Calculated properties

Calculations on the neutral S vacancy (VS) (next to 2 Mo and 1 W) in a sheet of NbW2Mo2S10 (periodic cell with 30 atoms) with HSE12s yield a calculated maximum bandgap in the neighbourhood of the Fermi energy of 0.912 eV and a calculated gap between the highest occupied and lowest unoccupied levels of 0.070 eV.
With DFT-PBEsol, we obtain for the neutral Hf self-interstitial (Hf_i) in BaHfAs2 in P63/mmc (periodic cell with 32 atoms) a near-Fermi-level density of states (DOS, window half-width ≈ 0.4 eV) of 0.295 states/eV per atom.
With r2SCAN-L, we obtain for Cu5Ge in Cmmm (remark: doubtful: it includes the strain energy of another functional's geometry) a ΔEf of 0.04 eV atom⁻¹.
With PBEsol+DMFT, we obtain for RbMgCrF6 in P312 a largest paramagnetic-state d-shell local moment at long times of 2.931 μ_B and a highest instantaneous on-site magnetic moment of the d electrons of 3.013 μ_B.
With HSE12, we obtain for the (110) facet of Y5IrZn4 in P4/mmm (t_film = 7.4 Å) a calculated VBM–CBM gap of 0.00 eV.
With WC, we obtain for Mg4Pt2Ga3 in C2/m a near-Fermi-level density of states (DOS, window half-width ≈ 0.2 eV) of 0.258 states/eV per atom.
With DFT (r2SCAN), we obtain for a Fe-for-Se substitution (FeSe) (site 1 of 2) in β-selenium(IV) oxide in Pmc21 (Fe doping level: 6.25%) a net μ_spin per cell of 4 μ_B and a largest atomic spin magnetic moment of 2.940 μ_B.
Calculations on Fe4Co6Ni5Pd in P1 with EAM (force field) yield a cell volume per atom of 11.4 A^3/atom.
With hybrid DFT (HSE06), we obtain for TaIr2Cu in I4/mmm (remark: doubtful: it includes the strain energy of another functional's geometry) a ΔEf of -0.56 eV atom⁻¹.
With r2SCAN+rVV10+SOC, we obtain for Pb4SnGeBr12 in C2/m (remark: doubtful: it includes the strain energy of another functional's geometry) an energy relative to the composition-weighted average of Pb2SnBr6 and Pb2GeBr6 in their R-3m forms of -0.706 meV per atom.
Calculations on CaPt3Ga2 in P6/mmm with DFT (r2SCAN) yield a bulk elastic modulus of 150 GPa.
With hybrid DFT (HSE06), we obtain for a (11-20) thin film of PbSnTe2 (~9 Å slab cut parallel to {110} of the cubic parent structure, with Se occupying the outermost Te sites) an E_vac − E_CBM of 3.72 eV.
Calculations on the (010) facet of Sc6As5Se in C2/m (t_film = 17.2 Å) with r2SCAN-L yield a vacuum work function of 3.87 eV.
With hybrid DFT (HSE06), we obtain for the neutral Ge vacancy (VGe) (site 9 of 11) in SnGe11 in Pm (24-atom host supercell, Sn-rich regime) (remark: doubtful: it includes the strain energy of another functional's geometry) an energy of formation of 2.37 eV.
With DFT-PBEsol, we obtain for a Ge-for-In substitution (GeIn) in Sc3InO2 in Pmmn (1-in-4 replacement) a near-Fermi-level density of states (DOS, window half-width ≈ 0.4 eV) of 0.417 states/eV per atom.
With HSE06+D3, we obtain for Te substituting for I in H4NI in P4/nmm (1 in 8) a calculated maximum bandgap in the neighbourhood of the Fermi energy of 2.410 eV, a calculated gap between the highest occupied and lowest unoccupied levels of 1.262 eV, a net μ_spin per cell of 1 μ_B and a largest atomic spin magnetic moment of 0.567 μ_B.